Nb₄N₃ [I4/mmm, tetragonal], Cl bound to the Nb vacancy, most stable of the nonequivalent Nb vacancy sites, Cl with 5 Nb and 8 N neighbors by PBEsol on rescaled r2SCAN geometries (remark: not checked against measurements) => E_b of interstitial Cl to the vacancy (no ZPE, E_b > 0 for attraction) 2.67 eV, trapping energy of interstitial chlorine at the vacancy (positive if trapping is favourable, including r2SCAN zero-point energy) 2.68 eV
TaN [P6̄m2, hexagonal], Cl bound to the N vacancy, Cl with 6 Ta and 8 N neighbors by PBEsol on rescaled r2SCAN geometries (remark: not checked against measurements; the small cell strains the interstitial, raising its energy) => E_b of interstitial Cl to the vacancy (no ZPE, E_b > 0 for attraction) 8.55 eV, trapping energy of interstitial chlorine at the vacancy (positive if trapping is favourable, including r2SCAN zero-point energy) 8.55 eV